Computed values

At the HSE06 hybrid DFT level, Si on Ga's site next to a vacancy of Ga in InGaZnO4 (space group P2/m) (Ga and Zn ordered in rows, charge -1, spin 1/2, about C1 symmetry, nucleus: In with 6 O at 2.09 to 2.29 Å, 4.83 Å from the atom with the most spin) (remark: this charge is never the stable one; the isotropic part lacks core polarization) shows a ¹¹⁵In isotropic hyperfine constant of -12.4 MHz and an axial component of the ¹¹⁵In hyperfine tensor, (A∥ − a_iso)/2 of 0.41 MHz.
According to r²SCAN on HSE06 geometries, Y on In's site in bixbyite In2O3 (space group Ia-3) (charge +1, spin 1/2, on the In site with 6 O at a mean 2.19 Å, about C2 symmetry, nucleus: In with 6 O at 2.15 to 2.18 Å, 2.15 Å from the atom with the most spin) (remark: the isotropic part lacks core polarization) has a ¹¹⁵In isotropic hyperfine constant of -195 MHz and an axial component of the ¹¹⁵In hyperfine tensor, (A∥ − a_iso)/2 of -4.94 MHz.